Pd3Ni2 in C2/c, (1 1 0) facet, 8.2 Å slab
functional: vdW-DF-C09
computed electronic band gap: 0.00 eV

Al5InGa2Sb4As4 in P1
functional: HISS+SOC
computed electronic band gap: 0.75 eV

Hf3V2S10 in C2/m, sheet, 2 layers
functional: r2SCAN
computed electronic band gap: 0.00 eV

Mg2CdZnSe4 in P3m1, (11-20) facet, 10.4 Å slab
functional: HSE06
computed electronic band gap: 2.91 eV

marcasite-type ruthenium dinitride, (1 0 0) facet, 10.2 Å slab
functional: HSE06
computed electronic band gap: 0.00 eV

Hf2Co2Au in P4/mbm, (1 0 0) facet, 3.5 Å slab
functional: HSE06
computed electronic band gap: 0.00 eV

LaAg3Sb2 in P-3m1, (10-10) facet, 8.0 Å slab
functional: HSE06
computed electronic band gap: 0.00 eV

InCrO2 in R-3m, (11-20) facet, 6.0 Å slab
functional: LDA
computed electronic band gap: 0.00 eV